alpha-Al2O3, Ag(Al), net spin 1 μB at charge +1 and 2 μB at charge 0 / DD-r²SCAN / (0/+) donor level above the valence band 2.00 eV / (0/+) donor level below the conduction band 8.15 eV
AlN, Mg(Al)–Ti(Al), in its lowest form at each charge / HSEsol (remark: its two charges lie on unlike sites or axes; not checked against measurements) / (-/0) acceptor level above the valence band 4.18 eV / pressure derivative of the (0/-1) level position above the valence-band maximum 14 meV/GPa / linear pressure coefficient of E_CBM − ε(0/-1) 28 meV/GPa
3R-MoS2 (R3m, rhombohedral), Mn(i) / r²SCAN+rVV10 with HSE06 band edges (remark: a lower state may be missing; less sure for a partly filled d or f shell) / (+/2+) double donor level above the valence band 0.91 eV / (+/2+) double donor level below the conduction band 0.51 eV